Calculated properties

Q: What does DFT-PBEsol give for a substitutional silver impurity at the ruthenium site in SrRuIrSi2 (I-4m2, no. 119) (1-in-5 replacement)?
A: The near-Fermi-level density of states (DOS, window half-width ≈ 0.4 eV) is 0.381 states/eV per atom.

Q: What does DFT-HSE06 give for a substitutional calcium impurity at the yttrium site (12-fold site) in Y3Cu4Si4 (C2/m, no. 12) (1-in-9 replacement)?
A: The near-Fermi-level density of states (DOS, window half-width ≈ 0.4 eV) is 0.209 states/eV per atom.

Q: What does DFT-PBEsol give for a neutral vacancy on the iron sublattice in Fe2PtAl3 (P4/mmm, no. 123) (24 atoms/cell)?
A: The near-Fermi-level density of states (DOS, window half-width ≈ 0.4 eV) is 0.734 states/eV per atom, the spin polarization near the Fermi level is -3.45 %, the total spin magnetic moment of the cell is 0.246 μ_B and the largest single-site spin moment (m_max) is 0.082 μ_B.

Task: estimate the vdW-DF-cx result for a substitutional selenium impurity at the tellurium site in Pd2MnTe4 (I4_1/amd, no. 141) (1-in-16 replacement).
Answer: near-Fermi-level density of states (DOS, window half-width ≈ 0.4 eV) 0.659 states/eV per atom, spin polarization near the Fermi level -12.01 %, total spin magnetic moment of the cell 10.35 μ_B and largest single-site spin moment (m_max) 3.414 μ_B

Q: What does OFR2 give for BaPtAl6 (P4/mmm, no. 123)?
A: The near-Fermi-level density of states (DOS, window half-width ≈ 0.4 eV) is 0.287 states/eV per atom.

Q: What does DFT-HSE06 give for a substitutional sodium impurity at the zirconium site in Zr6PtPd (Pm-3, no. 200) (1-in-24 replacement)?
A: The near-Fermi-level density of states (DOS, window half-width ≈ 0.4 eV) is 0.820 states/eV per atom.

Task: estimate the optB88-vdW result for a substitutional scandium impurity at the niobium site in hexagonal niobium disilicide (x_Sc = 11.1%).
Answer: near-Fermi-level density of states (DOS, window half-width ≈ 0.4 eV) 0.305 states/eV per atom

Task: estimate the DFT (LDA) result for a neutral vacancy on the nickel sublattice in Ir3NiSi2 (P-4m2, no. 115) (24 atoms/cell).
Answer: near-Fermi-level density of states (DOS, window half-width ≈ 0.4 eV) 0.701 states/eV per atom

Task: estimate the TM result for a substitutional bismuth impurity at the strontium site in distrontium cuprate (Sr2CuO3) (Immm, no. 71) (1-in-10 replacement).
Answer: near-Fermi-level density of states (DOS, window half-width ≈ 0.4 eV) 0.184 states/eV per atom

Q: What does DFT (LDA) give for N substituting for Se (6-fold site) in Ti3Se4 (P63/m) (1 in 16) (remark: doubtful: the average over energy may be far from the value at the Fermi level itself, and can even change the other way)?
A: The near-Fermi-level density of states (DOS, window half-width ≈ 0.4 eV) is 0.625 states/eV per atom.

Q: What does rSCAN give for a substitutional beryllium impurity at the silicon site in Co2AlSi2 (P-3m1, no. 164) (x_Be = 25%)?
A: The near-Fermi-level density of states (DOS, window half-width ≈ 0.4 eV) is 0.581 states/eV per atom.

Task: estimate the DFT-PBEsol result for Ba3NiRu2Ir3As6 (F222).
Answer: near-Fermi-level density of states (DOS, window half-width ≈ 0.4 eV) 0.575 states/eV per atom and excess enthalpy over a mechanical mixture of I-4m2 BaRuIrAs2 and I-4m2 BaNiIrAs2 -1.157 meV per atom

Task: estimate the DFT-r2SCAN result for Ta2Co2Al (P4/mbm, no. 127).
Answer: near-Fermi-level density of states (DOS, window half-width ≈ 0.4 eV) 0.562 states/eV per atom

Q: What does HISS give for Hf2ZrSeTe5 (P3m1, no. 156)?
A: The near-Fermi-level density of states (DOS, window half-width ≈ 0.4 eV) is 0.093 states/eV per atom.

Task: estimate the DFT-r2SCAN result for a neutral vacancy on the hafnium sublattice in Mg2Sc3Hf (P4/mmm, no. 123) (24 atoms/cell).
Answer: near-Fermi-level density of states (DOS, window half-width ≈ 0.4 eV) 1.003 states/eV per atom

Q: What does HSE12s give for IrRh4Al5 (P4/mmm, no. 123)?
A: The near-Fermi-level density of states (DOS, window half-width ≈ 0.4 eV) is 0.215 states/eV per atom.